optB88-vdW on rev-vdW-DF2 geometries predicts that an ordered monolayer of the thiol C12H23F3S (R-SH → RS* + H*, R = 12,12,12-trifluorododecyl, H* on a surface anion) on bare rutile SnO$_{2}$(110) (4.66 molecules per nm², 2 per cell) (remark: this kind of calculation missed its lab check; sensitive to the slab's thickness; such changes were mostly too negative; may be far off, as the layer closes the slab's gap) has a work function shift ΔΦ on coating (vacuum-level step, excluding band bending) of -0.66 eV.